DFT results

bare Ru(0001) surface, F atom (bonded to W, and to Ru of the surface; F-W 2.14 Å, F-surface Ru 2.22 Å) of intact adsorbed WF6, 0.99 nm⁻² coverage
functional: RPBE ΔSCF on r2SCAN+rVV10 geometries
remark: its lab check passed, but had no case like this
F 1s BE (vs. EF, one-point calibration to experiment): 683.07 eV

SiI₄ on an initially clean (100) surface of TiN, adsorbed as the whole molecule, 0.86 per square nanometre
functional: r2SCAN+rVV10
remark: partly dissociated, with a bond stretched by over 18%; at best metastable, as a reacted form is lower in r2SCAN+rVV10
net charge of the adsorbed species by Bader partitioning: -1.63 e
adsorbate-induced work function change: 2.10 eV

otherwise H-terminated Ge(110), reaction GeH3* → GeH* + H2(g) (elimination from an adsorbed fragment; the group's H leaves with one of its own H atoms) at two bonded surface atoms (Ge-GeH3 and Ge-H), 1.36 nm² supercell
functional: r2SCAN+rVV10
remark: not checked against measurements; a higher saddle may lie on the way; a lower path may exist; the saddle covers only part of the step; the surface rearranged as it relaxed
energy barrier: 1.73 eV
Eb,rev referenced to the adsorbed products: 0.28 eV

B in place of one Si atom in the top plane of the Ru/Si-terminated CsCl-type RuSi(110) surface
functional: rev-vdW-DF2
remark: this method missed its lab check on pure metals
energy change on replacing one silicon atom with boron drawn from gaseous BH₃ less 3/2 H₂, the removed atom going to solid silicon: 1.09 eV
segregation energy relative to the equivalent site 4.2 Å below the surface (negative if this site is favored): 0.50 eV

gas-phase reaction Ti(OtBu)4 → Ti(OH)(OtBu)3 + Me2C=CH2
functional: PBE0-D3(BJ)
absolute value of the TS imaginary frequency: 952 cm^-1
C-H distance of the breaking bond at the TS: 1.191 angstrom
O-C distance of the breaking bond at the TS: 2.376 angstrom
interatomic distance between oxygen and hydrogen in the transition state, for the bond that forms: 1.568 angstrom

Si dangling bond with three Si back-bonds in the near-interface region of Si(001) covered by HfO₂, 0.6 Å into the Si from interface 1, the upper (001) face of Si against HfO2, total charge 0, reaction: among the atoms of Si• + HF, a step that breaks Si-Si, Hf-F and O-H and forms Si-F, Si-H and O-Hf
functional: RPBE
remark: one path at one site in one model; an end point may not be fully relaxed; the path dips below its end; not checked against measurements
energy of the final state with respect to the neutral dangling bond plus free HF: -0.24 eV

amorphous SiO₂ with a methylated surface, used as a model of SiOCH, having 2.8 Si-CH₃ and 1.4 OH per square nanometer, reaction O-[C3H9Si]* + Ru(EtCp)2 → O-Ru(EtCp)* + [C3H9Si]EtCp (Ru(EtCp)2 = bis(ethylcyclopentadienyl)ruthenium) at a full inhibitor layer of (diethylamino)trimethylsilane (bound by SiMe3(NEt2) + H* → SiC3H9* + C4H11N; 0.7 per nm²), in-plane cell area 1.45 nm², pressure of the gas 10 Pa
functional: transition-state theory on HSE06-D3(BJ)//r2SCAN+rVV10
remark: not checked against measurements; from a constrained structure, not a true saddle; one patch of a glass that a learned potential made; the final products' energy is unknown; the slab may have a lower form; with estimated vibrations
log10 of the net rate per site in s⁻¹ at 150 °C, ignoring competing reactions: -46.9
log10 of the net rate per site in s⁻¹ at 250 °C, ignoring competing reactions: -38.2
log10 of the net rate per site in s⁻¹ at 350 °C, ignoring competing reactions: -32.2

dissociation of adsorbed AlBrI₂ into adsorbed AlI₂ and an adsorbed Br atom on Al-terminated γ-TiAl(110)
functional: harmonic transition-state theory on r2SCAN+rVV10//rev-vdW-DF2
remark: the same calculation in rev-vdW-DF2 missed its lab check on barriers; the slab's lower magnetic state isn't used
decadic logarithm of the forward rate coefficient in s⁻¹ at 200 °C: 11.5
decadic logarithm of the forward rate coefficient in s⁻¹ at 300 °C: 11.7
decadic logarithm of the forward rate coefficient in s⁻¹ at 400 °C: 11.8
log10 kb (s⁻¹ per site, unit coverages) at 300 °C: 11.7
log10 of the reactive uptake coefficient per gas-surface collision at T = 300 °C: 0.0

gas-phase ion-pair formation e⁻ + tBuNH2 → tBu⁺ + NH2⁻ + e⁻, parent molecule: tert-butylamine
functional: PBE0-D3(BJ)//ωB97X-D3(BJ)
remark: not checked against measurements
minimum energy thermochemically required for the reaction at 0 K: 9.60 eV

hydroxylated monoclinic HfO2(-111), with 2.3 terminal OH and 2.3 bridging OH per nm², C atom (bonded to H and 2 C; one of 3 alike) of intact adsorbed pyridine, coverage 0.76 per nm²
functional: r2SCAN on r2SCAN+rVV10 geometries
Bader atomic charge q(C) in the electronic ground state: 0.04 e
C Bader charge (core-hole state, incl. hole charge): -1.26 e
Bader electrons gained by the adsorbate upon core-hole creation (overestimates the charge transfer): 0.14
highest minus lowest initial-state C 1s core-level shift (CLS) among like atoms: 0.37 eV

C₂H₅ adlayer on the Co(0001) surface, supercell area of 0.85 nm²
functional: rev-vdW-DF2
electron work function at a surface coverage of 4.7 nm⁻²: 3.58 eV
Δq_Bader per adsorbate (mean, negative for electron gain) at 4.7 nm⁻²: -0.38 e
electron work function at a surface coverage of 5.9 nm⁻²: 3.51 eV
Δq_Bader per adsorbate (mean, negative for electron gain) at 5.9 nm⁻²: -0.38 e
electron work function at a surface coverage of 8.2 nm⁻²: 3.52 eV
Δq_Bader per adsorbate (mean, negative for electron gain) at 8.2 nm⁻²: -0.35 e

amorphous In-Ga-Zn oxide (In:Ga:Zn = 1:3:2), H atom (neighbours Zn at 1.77 Å (which has 4 O); nearest O at 2.46 and 2.54 Å) with the most spin in its sphere at interstitial H (charge 0; as H on metal; nearest metals Zn at 1.8 Å, Ga at 2.4 Å, Ga at 2.6 Å, Ga at 3.1 Å and Ga at 3.3 Å)
functional: HSE06 on r2SCAN geometries
remark: a learned potential made the glass; this form is never the stable one in HSE06
A_iso(¹H): 1147 MHz
principal ¹H hyperfine coupling constant of least magnitude: 1143 MHz
second-strongest principal hyperfine coupling to the hydrogen-1 nucleus: 1147 MHz
¹H HFCC (largest-magnitude principal component): 1150 MHz

SiO₂/Si₃N₄ interface, N atom (bonded to 1 H at 1.01 Å and 2 Si at 1.67 to 1.68 Å; 6.7 Å into the amorphous Si3N4 from the interface) in a stack
functional: r2SCAN ΔSCF on HSE06 geometries
remark: atoms' shifts narrowly missed their lab check; one small model of the interface
nitrogen 1s binding energy minus its average over the interior of the amorphous Si₃N₄ layer: 0.03 eV

diamond (carbon), Al substitutional (Al_C), charge -1, atom: C with 3 C at 1.50 Å and 1 Al at 1.77 Å, 1.8 Å from the defect
functional: r2SCAN ΔSCF
remark: such values missed their lab check
C 1s core-electron binding energy shift (ΔCEBE) relative to the pristine lattice: -3.08 eV
initial-state contribution to the C 1s core-level shift relative to the perfect crystal: -3.22 eV
final-state contribution to the C 1s core-level shift relative to the perfect crystal: 0.14 eV

InCuPt₂ (P4/mmm, #123)
functional: RPBE + Boltzmann transport with electron-phonon scattering
remark: the same calculation in r2SCAN missed its lab check
ρa(295 K), phonon-limited: 11.0 micro-ohm cm
electron-phonon resistivity at 295 K along [001]: 6.40 micro-ohm cm
phonon-limited ρ (295 K, from direction-averaged σ): 8.88 micro-ohm cm
phonon-limited electron mean free path at 295 K, calculated as ρλ divided by the phonon-limited resistivity: 17.9 nm

process FeO(g) + e⁻ → Fe(g) + O⁺(g) + 2e⁻
functional: B2GP-PLYP-D3(BJ)//ωB97X-D3(BJ)
remark: not checked against measurements
minimum energy thermochemically required for the reaction at 0 K: 17.01 eV

a free-standing (100) film of 6 cation layers cut from antipolar orthorhombic (Pbca) ZrO2, indexed on a 10.1 × 5.3 × 5.1 Å cell, with 1 HCl taken up on each face per 27 Å² cell
functional: r2SCAN+rVV10
remark: the same calculation in HSE06 missed its lab check; sensitive to the arrangement of H; the k-mesh can miss a band edge
ionization energy from the bulk VBM averaged over both surfaces: 8.40 eV

interstitially incorporated N₂ molecule in amorphous InGaZnO₄ prepared by melt quenching at 3 K/ps, site next to a void, relaxing at q = 0 to an N₂ molecule with no N–metal bonds, Fermi level at the CBM, referenced to gas-phase N₂
functional: HISS
remark: a learned potential made the glass; not checked against measurements; without dispersion; one site in one model; includes a lasting rearrangement of the glass
defect formation energy E^f[X^q] for q = 0: 1.04 eV

amorphous In-Ga-Zn oxide (In:Ga:Zn = 2:1:1), O atom (bonded to 1 In and 3 Zn; 2.85 Å from the defect) at an O vacancy holding one H (charge -1; as H on metal; the missing O was bonded to 2 In and 1 Ga; nearest metals Ga at 1.5 Å, In at 1.7 Å, In at 2.3 Å, Ga at 3.8 Å and In at 3.9 Å)
functional: r2SCAN
remark: not checked against measurements; a learned potential made the glass; metals trap two of the electrons, and in HSE06 such forms are almost never as stable as charge +1; without the cell's charged background, about 0.2 eV higher per unit of positive charge; with the core hole its sign may differ
initial-state ΔBE(O 1s) vs. the O mean in the defect-free film: -0.24 eV
O 1s binding energy shift without final-state effects, relative to the same atom in the absence of the defect: -0.21 eV

bare Mo(110), reaction RuCpEt(CO)2 → C9H9O2Ru* + H* (by C-H scission; RuCpEt(CO)2 = dicarbonyl(cyclopentadienyl)(ethyl)ruthenium), 1.12 nm² cell, gas at 10 Pa
functional: transition-state theory on rev-vdW-DF2//r2SCAN+rVV10
remark: this method missed its lab check on sticking probabilities; with estimated vibrations
Arrhenius activation energy Ea with the adsorbed state as initial state, T = 250 °C: 0.05 eV
log10 of the rate constant from the adsorbed state in s⁻¹ at 250 °C: 12.6
log10 of the reverse rate constant in s⁻¹ at 250 °C: 5.7
log10 of the reaction probability at 250 °C: 0.0

the fifth transition state in the aqueous cleavage of the Si-N bond of Si(NH2)F2-NH2 (a cluster model of silicon nitride) by F⁻, 3 further explicit waters, etchant at 1 mol/L, associative path; at this point: H transfer
functional: B3LYP-D4/C-PCM
silicon–nitrogen separation along the bond to the leaving group: 1.983 angstrom
imaginary frequency magnitude: 950 cm^-1

model 3 of a 4H-SiC slab with SiO₂-covered polar surfaces, C dangling bond (backed by three Si) (charge 0; spin moment 1 μB; 0.9 Å into the 4H-SiC from the interface at the C face (000-1) of 4H-SiC; nearest its centre are C at 0.0 Å, Si at 1.8 Å and Si at 1.8 Å) in a stack
functional: PBEsol on HSE06 geometries
remark: atoms' shifts narrowly missed their lab check; one small model of the interface
initial-state contribution to the defect-induced O 1s binding-energy shift of an atom 3.4 Å from the defect's center: -0.06 eV
defect-induced Si 2p XPS binding energy shift in the initial-state approximation, averaged over 2 atoms located 3.5 Å from the center of the defect: 0.01 eV

gas-phase reaction FeBr → Fe + Br
functional: a collision-limit estimate on CCSD(T)//PBE0-D3(BJ)
remark: not checked against measurements; a ground state's spin is unsure; a large T1 diagnostic
log10 of an upper bound on the high-pressure rate constant in s⁻¹ at 200 °C: -11.2
log10 of an upper bound on the high-pressure rate constant in s⁻¹ at 300 °C: -6.7
log10 of an upper bound on the high-pressure rate constant in s⁻¹ at 400 °C: -3.5

a-In-Zn-O (cation ratio In:Zn = 1:5), In atom (bonded to 5 O; 3.81 Å from the defect) at an O vacancy holding two H (charge 0; as two H on metals; the missing O was bonded to 3 In; nearest metals In at 2.0 Å, In at 2.3 Å, In at 2.8 Å, Zn at 3.5 Å and Zn at 3.6 Å)
functional: r2SCAN
remark: not checked against measurements; a learned potential made the glass; with the core hole its sign may differ
initial-state ΔBE(In 1s) vs. the In mean in the defect-free film: 0.03 eV
In 1s binding energy shift without final-state effects, relative to the same atom in the absence of the defect: 0.06 eV